V8Ru [I4/mmm] by DFT (r2SCAN) -> lightness (L*) 81, color coordinate a* 0.00, CIE 1976 b* coordinate 4, C* (CIELAB color) 4
MoZn2 [Fd-3m, No. 227] by DFT (r2SCAN) -> lightness (L*) 80, color coordinate a* -3, CIE 1976 b* coordinate -3, C* (CIELAB color) 4